WC gives Hf4Nb4NiPd3 (space group I4mm) (remark: doubtful: it includes the strain energy of another functional's geometry) an energy of mixing from HfNbPd and HfNbNi in the P4/nmm structure of 9.239 meV/atom.